DFT results

compound & space group & functional & result \\
\hline
Sc2NiP2 & P63/mmc & r2SCAN & absolute value of the nuclear quadrupole coupling constant of nickel 11.9 MHz; highest zero-field quadrupole resonance frequency of the Ni nuclei 5.96 MHz \\
AlS & R-3m & r2SCAN+rVV10 & absolute value of the nuclear quadrupole coupling constant of sulfur 7.85 MHz; highest zero-field quadrupole resonance frequency of the S nuclei 3.93 MHz \\
Mg2Rh3Sb & P-3m1 & r2SCAN & absolute value of the nuclear quadrupole coupling constant of antimony 8.10 MHz; highest zero-field quadrupole resonance frequency of the Sb nuclei 2.43 MHz \\
MgRuSn & I4mm & r2SCAN & absolute value of the nuclear quadrupole coupling constant of ruthenium 86.5 MHz; highest zero-field quadrupole resonance frequency of the Ru nuclei 26.0 MHz; electric field gradient (EFG) Vzz at tin nuclei -8.91 ×10²¹ V/m²; Sn quadrupolar asymmetry parameter ηQ 0.00 \\
BiZrNbO6 & P-31c & r2SCAN & absolute value of the nuclear quadrupole coupling constant of zirconium 24.4 MHz; highest zero-field quadrupole resonance frequency of the Zr nuclei 7.33 MHz; electric field gradient (EFG) Vzz at niobium nuclei 3.73 ×10²¹ V/m²; Nb quadrupolar asymmetry parameter ηQ 0.00; absolute value of the nuclear quadrupole coupling constant of niobium 28.9 MHz; highest zero-field quadrupole resonance frequency of the Nb nuclei 4.81 MHz \\
Na2SrTa2O7 & I4/mmm & r2SCAN & absolute value of the nuclear quadrupole coupling constant of strontium 11.9 MHz; highest zero-field quadrupole resonance frequency of the Sr nuclei 1.99 MHz; electric field gradient (EFG) Vzz at tantalum nuclei -14.4 ×10²¹ V/m²; Ta quadrupolar asymmetry parameter ηQ 0.00; absolute value of the nuclear quadrupole coupling constant of tantalum 1105 MHz; highest zero-field quadrupole resonance frequency of the Ta nuclei 237 MHz \\
BaAg2VSeS3 & P1 & r2SCAN & absolute value of the nuclear quadrupole coupling constant of vanadium 5.52 MHz; highest zero-field quadrupole resonance frequency of the V nuclei 1.18 MHz; electric field gradient (EFG) Vzz at selenium nuclei -8.98 ×10²¹ V/m²; Se quadrupolar asymmetry parameter ηQ 0.73 \\
Zr3Co2PtAl3 & P-62m & r2SCAN & absolute value of the nuclear quadrupole coupling constant of cobalt 99.7 MHz; highest zero-field quadrupole resonance frequency of the Co nuclei 21.4 MHz; electric field gradient (EFG) Vzz at aluminum nuclei 1.26 ×10²¹ V/m²; Al quadrupolar asymmetry parameter ηQ 0.12; absolute value of the nuclear quadrupole coupling constant of aluminum 4.46 MHz; highest zero-field quadrupole resonance frequency of the Al nuclei 1.33 MHz \\
Sr2TiMoO6 & C2/m & r2SCAN+U & absolute value of the nuclear quadrupole coupling constant of titanium 12.3 MHz; highest zero-field quadrupole resonance frequency of the Ti nuclei 2.62 MHz; electric field gradient (EFG) Vzz at molybdenum nuclei -10.8 ×10²¹ V/m²; Mo quadrupolar asymmetry parameter ηQ 0.10; absolute value of the nuclear quadrupole coupling constant of molybdenum 5.74 MHz; highest zero-field quadrupole resonance frequency of the Mo nuclei 1.72 MHz \\
BeV2O6 & C2/c & r2SCAN & absolute value of the nuclear quadrupole coupling constant of vanadium 3.79 MHz; highest zero-field quadrupole resonance frequency of the V nuclei 0.741 MHz \\
BaMg2CoGa & P4/mmm & r2SCAN & absolute value of the nuclear quadrupole coupling constant of magnesium 15.8 MHz; highest zero-field quadrupole resonance frequency of the Mg nuclei 4.60 MHz; electric field gradient (EFG) Vzz at cobalt nuclei 1.06 ×10²¹ V/m²; Co quadrupolar asymmetry parameter ηQ 0.00; absolute value of the nuclear quadrupole coupling constant of cobalt 10.8 MHz; highest zero-field quadrupole resonance frequency of the Co nuclei 2.31 MHz \\
Mg2Ru5GeSi2 & P4/mbm & r2SCAN & absolute value of the nuclear quadrupole coupling constant of germanium 33.1 MHz; highest zero-field quadrupole resonance frequency of the Ge nuclei 5.51 MHz; electric field gradient (EFG) Vzz at silicon nuclei 0.35 ×10²¹ V/m²; Si quadrupolar asymmetry parameter ηQ 0.26 \\
Ba2Au3ZnGa4 & P-4m2 & r2SCAN & absolute value of the nuclear quadrupole coupling constant of zinc 3.11 MHz; highest zero-field quadrupole resonance frequency of the Zn nuclei 0.932 MHz \\
K2AgNbS4 & Fddd & r2SCAN+rVV10 & absolute value of the nuclear quadrupole coupling constant of sulfur 8.04 MHz; highest zero-field quadrupole resonance frequency of the S nuclei 4.12 MHz \\
La2Ni4CuB4 & C2/m & r2SCAN & absolute value of the nuclear quadrupole coupling constant of nickel 11.0 MHz; highest zero-field quadrupole resonance frequency of the Ni nuclei 5.51 MHz; electric field gradient (EFG) Vzz at copper nuclei -6.21 ×10²¹ V/m²; Cu quadrupolar asymmetry parameter ηQ 0.63; absolute value of the nuclear quadrupole coupling constant of copper 33.0 MHz; highest zero-field quadrupole resonance frequency of the Cu nuclei 17.6 MHz \\
LaMgZn2Si2 & P-3m1 & r2SCAN & absolute value of the nuclear quadrupole coupling constant of magnesium 1.71 MHz; highest zero-field quadrupole resonance frequency of the Mg nuclei 0.513 MHz; electric field gradient (EFG) Vzz at zinc nuclei 4.88 ×10²¹ V/m²; Zn quadrupolar asymmetry parameter ηQ 0.00; absolute value of the nuclear quadrupole coupling constant of zinc 14.4 MHz; highest zero-field quadrupole resonance frequency of the Zn nuclei 4.32 MHz \\
La2PdAu4Ga3 & P-4m2 & r2SCAN & absolute value of the nuclear quadrupole coupling constant of palladium 61.7 MHz; highest zero-field quadrupole resonance frequency of the Pd nuclei 18.5 MHz \\
double perovskite Sr2DyRuO6 & - & r2SCAN & absolute value of the nuclear quadrupole coupling constant of ruthenium 5.72 MHz; highest zero-field quadrupole resonance frequency of the Ru nuclei 1.54 MHz \\
CaMn(PO4)2 & C2/m & r2SCAN+U & absolute value of the nuclear quadrupole coupling constant of manganese 32.0 MHz; highest zero-field quadrupole resonance frequency of the Mn nuclei 9.58 MHz; electric field gradient (EFG) Vzz at phosphorus nuclei -3.04 ×10²¹ V/m²; P quadrupolar asymmetry parameter ηQ 0.05 \\
Sr3LaAl3TaO12 & Amm2 & r2SCAN & absolute value of the nuclear quadrupole coupling constant of tantalum 342 MHz; highest zero-field quadrupole resonance frequency of the Ta nuclei 69.7 MHz \\
InGeTe3 & P-31m & r2SCAN+rVV10 & absolute value of the nuclear quadrupole coupling constant of germanium 22.7 MHz; highest zero-field quadrupole resonance frequency of the Ge nuclei 3.78 MHz; electric field gradient (EFG) Vzz at tellurium nuclei 37.5 ×10²¹ V/m²; Te quadrupolar asymmetry parameter ηQ 0.05 \\
VNi2Pt5 & Pbam & r2SCAN & absolute value of the nuclear quadrupole coupling constant of nickel 9.33 MHz; highest zero-field quadrupole resonance frequency of the Ni nuclei 4.69 MHz \\
Rb2ThRe2N6 & C2/m & r2SCAN & absolute value of the nuclear quadrupole coupling constant of thorium 1026 MHz; highest zero-field quadrupole resonance frequency of the Th nuclei 292 MHz; electric field gradient (EFG) Vzz at rhenium nuclei 39.1 ×10²¹ V/m²; Re quadrupolar asymmetry parameter ηQ 0.05; absolute value of the nuclear quadrupole coupling constant of rhenium 1832 MHz; highest zero-field quadrupole resonance frequency of the Re nuclei 549 MHz \\
C14H19ClO & P21/m & r2SCAN+rVV10 & absolute value of the nuclear quadrupole coupling constant of chlorine 65.8 MHz; highest zero-field quadrupole resonance frequency of the Cl nuclei 32.9 MHz \\
Zn4Al & I4/m & r2SCAN & absolute value of the nuclear quadrupole coupling constant of aluminum 0.179 MHz; highest zero-field quadrupole resonance frequency of the Al nuclei 0.054 MHz \\
Sr2Pt4CuSb3 & P-4m2 & r2SCAN & absolute value of the nuclear quadrupole coupling constant of copper 8.92 MHz; highest zero-field quadrupole resonance frequency of the Cu nuclei 4.46 MHz \\
La3CuSiS7 & P63 & r2SCAN & absolute value of the nuclear quadrupole coupling constant of copper 42.1 MHz; highest zero-field quadrupole resonance frequency of the Cu nuclei 21.0 MHz; electric field gradient (EFG) Vzz at silicon nuclei -0.88 ×10²¹ V/m²; Si quadrupolar asymmetry parameter ηQ 0.00 \\
Zr2PdZn6 & P-3m1 & r2SCAN & absolute value of the nuclear quadrupole coupling constant of palladium 37.6 MHz; highest zero-field quadrupole resonance frequency of the Pd nuclei 11.3 MHz; electric field gradient (EFG) Vzz at zinc nuclei -1.68 ×10²¹ V/m²; Zn quadrupolar asymmetry parameter ηQ 0.58; absolute value of the nuclear quadrupole coupling constant of zinc 4.95 MHz; highest zero-field quadrupole resonance frequency of the Zn nuclei 1.40 MHz \\
Li2BiPaO6 & R-3 & r2SCAN & absolute value of the nuclear quadrupole coupling constant of bismuth 25.7 MHz; highest zero-field quadrupole resonance frequency of the Bi nuclei 4.28 MHz; electric field gradient (EFG) Vzz at protactinium nuclei -43.0 ×10²¹ V/m²; Pa quadrupolar asymmetry parameter ηQ 0.00; electric field gradient (EFG) Vzz at oxygen nuclei 9.29 ×10²¹ V/m²; O quadrupolar asymmetry parameter ηQ 0.10 \\
Mg2Zn2Al & P4/mbm & r2SCAN & absolute value of the nuclear quadrupole coupling constant of zinc 4.60 MHz; highest zero-field quadrupole resonance frequency of the Zn nuclei 1.25 MHz; electric field gradient (EFG) Vzz at aluminum nuclei 2.79 ×10²¹ V/m²; Al quadrupolar asymmetry parameter ηQ 0.00; absolute value of the nuclear quadrupole coupling constant of aluminum 9.90 MHz; highest zero-field quadrupole resonance frequency of the Al nuclei 2.97 MHz \\
ZnIn6Ga & Amm2 & r2SCAN & absolute value of the nuclear quadrupole coupling constant of gallium 10.9 MHz; highest zero-field quadrupole resonance frequency of the Ga nuclei 5.55 MHz \\
Sr2Ag4GeSb3 & P-4m2 & r2SCAN+rVV10 & absolute value of the nuclear quadrupole coupling constant of germanium 80.0 MHz; highest zero-field quadrupole resonance frequency of the Ge nuclei 13.3 MHz \\